First-principles data

compound & symmetry & case & theory & remark & result \\
\hline
amorphous In-Ga oxide (In:Ga = 3:1) & - & In atom (neighbours O at 2.02, 2.11, 2.12 and 2.18 Å; nearest metal Ga at 3.12 Å; 2.41 Å from the defect) at an O vacancy (charge +1; the missing O was bonded to 3 In; nearest metals In at 2.1 Å, In at 2.3 Å, In at 2.4 Å, In at 2.8 Å and Ga at 3.7 Å) & LAK on r2SCAN geometries & a learned potential made the glass; it may ionize in a larger cell; this form is never the stable one in HSE06 & net s spin on the atom (in its PAW sphere) 0.012 electrons; net p spin on the atom (in its PAW sphere) 0.006 electrons; net d spin on the atom (in its PAW sphere) 0.004 electrons \\
a Si dangling bond (backed by three O) near the interface of SiO2 on Si(001) & - & 3.1 Å into the amorphous SiO2 from interface 1, total charge 0, reaction: Si• + H2 → Si-H + H & r2SCAN + harmonic transition-state theory & one path at one site in one model; an end point may not be fully relaxed; the products have a lower arrangement; only H's modes are counted; no tunnelling; the same calculation in HSE06 missed its lab check & kinetic isotope effect on the reverse rate, hydrogen over deuterium (at 125 °C) 2.3; kinetic isotope effect on the reverse rate, hydrogen over deuterium (at 400 °C) 1.8 \\
oxidative addition (OA) of gaseous CH₄ to gaseous Rh(acac)(CO) giving gaseous RhH(acac)(CH₃)(CO) & - & acac: acetylacetonate & PW6B95-D3(BJ)//ωB97X-D3(BJ) & the same calculation in ωB97M-V missed its lab check on activation energies & transition-state enthalpy at 298 K (relative to the separated reactants, singlet path, step 2 of 2) -11.3 kJ/mol \\
OH-terminated amorphous Ta₂O₅ (4.7 OH nm⁻²) & - & tetrakis(dimethylamido)hafnium adsorbed on a full inhibitor layer of butanethiol (bound by BuSH + OH* → C4H9S* + H2O; 3.1 per nm²), 1.27 nm² cell & r2SCAN+rVV10 & one patch of a glass that a learned potential made; the slab has a lower form & shortest distance from the molecule's Hf to an inhibitor's S 2.71 Å; shortest distance from the molecule's N to the surface's Ta 2.19 Å; height of the precursor's Hf above the undisturbed layer's top heavy atom -1.2 Å; net Bader charge of the adsorbed molecule 0.11 e \\
initially clean, siloxane-capped alpha-quartz SiO₂(0001) after adsorption of 1.4 × 10¹⁴ HCl molecules/cm² & - & 1.44 nm² cell & r2SCAN+rVV10 & a rebuilt layer, which a real surface needn't reach & mean Bader charge before the modification (surface O bonded to 1 H of the added atoms) -1.68 e; mean Bader charge after the modification (surface O bonded to 1 H of the added atoms) -1.49 e; mean length of the intact back bonds to Si before the modification (surface O bonded to 1 H of the added atoms) 1.623 Å; mean length of the intact back bonds to Si after the modification (surface O bonded to 1 H of the added atoms) 1.601 Å \\
cubic AlOs & Pm3̄m & diffusion of interstitial Cl, under 1 bar each of HCl and H2, as if the solution stayed dilute and no compound formed & r2SCAN+rVV10 + harmonic transition-state theory on rescaled r2SCAN geometries and vibrations & not checked against measurements; the small cell strains the saddle, raising its energy; the barrier differs much at the rougher settings that chose the path & log10 of the permeability in atoms/(m s) (100 °C) -89.1; log10 of the permeability in atoms/(m s) (400 °C) -41.7; log10 of the permeability in atoms/(m s) (800 °C) -19.7 \\
gas-phase dissociation RuCpEt(CO)2 → RuCp(CO)2 + C2H5 & - & - & PBE0-D3(BJ)//ωB97X-D3(BJ) & not checked against measurements & bond dissociation energy at 0 K 2.13 eV \\
dissociative ionization of gas-phase ReO(NH₂) by electron impact to give Re(NH₂)⁺ + O + 2e⁻ & - & - & CCSD(T)//ωB97X-D3(BJ) & not checked against measurements; a large triples correction & thermochemical threshold energy at 0 K 13.96 eV \\
third transition state of the Si-O bond rupture mechanism in the wet etching of SiO₂ by aqueous NH₂O⁻ (cluster model Si(OSiH₃)F₂-OSiH₃) & - & 3 further explicit waters, etchant at 1 mol/L, associative path; at this point: Si-O breaks & ωB97M-V/SMD//B3LYP-D4 & - & Si-O Wiberg bond order (bond to the leaving group) 0.10; intrinsic atomic orbital charge on the central Si 1.93 e; intrinsic atomic orbital charge on the leaving O -1.04 e \\
the gas-phase dissociative electron attachment e⁻ + SnMeEt → SnEt⁻ + CH3 & - & - & ωB97M-V//ωB97X-D3(BJ) & not checked against measurements & thermochemical threshold energy at 0 K 1.51 eV \\
gaseous Ir(OAc)⁻ & - & rearranged, anion of: (acetato)iridium & ωB97M-V//ωB97X-D3(BJ) & a ground state's spin is unsure & ground-state spin multiplicity 2 \\
Al(N,N'-dimethylacetamidinate)(C₂H₅) fragment on Al/Rh-terminated RhAl(110) & - & Me-amd: N,N'-dimethylacetamidinate & r2SCAN+rVV10//rev-vdW-DF2 & the same calculation in rev-vdW-DF2 missed its lab check & formation energy (against Al(s), CH4(g), NH3(g) and H2(g)) 3.35 eV \\
interstitial H at the metastable form of the coincidence interface of NiAl(110) with N-terminated wurtzite AlN(000-1) & - & one solute atom per 0.93 nm², matched at 8:11 surface cells, rotated by 12.4°, AlN strained by 3.7% and -2.7% & DFT-PBEsol & the same calculation in r2SCAN missed its lab check; an idealized interface, with no sites tried inside the AlN; the clean interface may be only metastable; the conductor would break within itself first; the fracture surfaces are metastable; includes a transfer of charge that parted faces wouldn't have & Rice-Wang change in the work of separation per solute atom (negative if embrittling) (solute on the AlN fracture surface) -2.46 eV \\
[Fe(C₃H₄N₂)(H₂O)₅]²⁺ in aqueous solution & - & octahedral, quintet, ligand bound by 1 ring N, protonated at ring N; ligand, in any protonation state: pyrazole & B3LYP-D4/C-PCM with 12 explicit outer waters & - & mean bond length from Fe to the ligand's ring N 2.128 Å; mean bond length from Fe to water 2.187 Å; number of hydrogen bonds donated to the outer waters 10; number of hydrogen bonds accepted from the outer waters 3 \\
InGaZnO₄ (amorphous, quench rate = 3 K/ps) & - & O atom (bonded to 2 In and 1 Ga; 3.68 Å from the defect) at interstitial H (charge -1; as a hydroxyl; nearest metals Ga at 2.4 Å, In at 2.7 Å, Ga at 2.7 Å, In at 2.9 Å and Ga at 3.2 Å) & LAK on r2SCAN geometries & such values missed their lab check; a learned potential made the glass; it may ionize in a larger cell; metals trap two of the electrons, and in HSE06 such forms are almost never as stable as charge +1 & quadrupole coupling C_Q of ¹⁷O 4.32 MHz \\
H-precovered Si₀.₇₅Ge₀.₂₅(001)-(2×1), reaction site excepted, under −1.0% epitaxial strain to match Si & - & reaction SiHCl3(g) → SiHCl2* + Cl* (dissociative adsorption) at the two atoms of one dimer (bare Si and bare Si), 2.36 nm² cell & transition-state theory on rev-vdW-DF2//r2SCAN+rVV10 & r2SCAN+rVV10 missed its lab check on barriers; one random arrangement of the alloy & log10 of the rate constant of crossing the barrier in s⁻¹ (from the adsorbed state, 800 °C) 10.8; log10 of the rate constant of crossing the barrier in s⁻¹ (from the adsorbed state, 1000 °C) 11.0 \\
B2 AlNi & - & vanadium on the Al site & RPBE & not checked against measurements & relaxation volume 0.9 Å³; slope of the formation energy with tensile biaxial strain in the (001) plane -5 meV/%; slope of the formation energy with tensile strain under uniaxial stress along [100] -2 meV/% \\
hydroxylated rutile SnO2(110), with 4.7 terminal OH and 4.7 bridging OH per nm² & - & reaction O-H* + SiMe3(NMe2) → O-SiMe3* + HNMe2 (SiMe3(NMe2) = (dimethylamino)trimethylsilane), 1.29 nm² cell & optB88-vdW//r2SCAN+rVV10 & r2SCAN+rVV10 missed its lab check on barriers; a lower path may exist; sensitive to the slab's thickness & transition-state energy (relative to the separated reactants) -0.20 eV; largest barrier from a minimum on the path itself 0.80 eV \\
cubic Cu & Fm3̄m & atomic selenium adsorbed on the (111) surface, unreconstructed, with the A step (close-packed, with a square microfacet), on the vicinal (557) surface with terraces 12.4 Å wide, one Se per 7.6 Å of step, with Se in the terrace's middle, in an hcp hollow, bonded to 3 Cu of the terrace & r2SCAN+rVV10 on rescaled PBEsol geometries & not checked against measurements & energy relative to its best terrace site 0.10 eV \\
reaction RhCp(CO)2* → Rh(CO)2* + (Cp)* on Rh(111) precovered with 5.7 NH per nm² & - & 1.57 nm² cell & harmonic transition-state theory on optB88-vdW//rev-vdW-DF2 & the same calculation in rev-vdW-DF2 missed its lab check on clean surfaces' barriers; the barrier may be too high, as the path starts above the reactants' lowest state; DFT didn't follow the whole path; may be too fast, as any rise to the separated fragments isn't counted & log10 of the forward rate constant in s⁻¹ (200 °C) 2.6; log10 of the forward rate constant in s⁻¹ (300 °C) 4.4; log10 of the forward rate constant in s⁻¹ (400 °C) 5.7; log10 of the reaction probability per collision from the gas (300 °C, if the layer doesn't block it) 0.0 \\
bare InP(110) surface & - & C atom (bonded to 3 H and C) of intact adsorbed acetic acid, coverage 0.68 per nm² & PBEsol ΔSCF on r2SCAN+rVV10 geometries & its lab check passed, but had no case like this & core-level C 1s binding energy (from the vacuum level of the adsorbate-free surface, calibrated to one measured line) 290.68 eV \\
Si(100)-(2×1) with one NH₂ and one H on each dimer (NH₂ all on the same side of the row) and adsorbed MoO₂Cl₂ & - & coverage 0.85 per nm², intact & r2SCAN+rVV10 & not checked against measurements; at best metastable, as a reacted form is lower in r2SCAN+rVV10 & adsorption energy (negative if bound) -1.23 eV \\
dissociation of adsorbed AlHCl₂ into adsorbed AlHCl and Cl on Ni(111) & - & - & r2SCAN+rVV10//rev-vdW-DF2 & this method puts whole depositions too far uphill & reaction energy (each species adsorbed separately) -0.18 eV \\
bare AlN(10-10) & - & O atom (bonded to H and O; donating an H bond to N) of intact adsorbed H2O2, coverage 1.08 per nm² & r2SCAN ΔSCF on r2SCAN+rVV10 geometries & its lab check passed, but had no case like this; at best metastable, as a reacted form is lower; less sure, as electrons probably drifted into a level that the hole pulls down & core-level O 1s binding energy (from the vacuum level of the adsorbate-free surface, calibrated to one measured line) 537.29 eV \\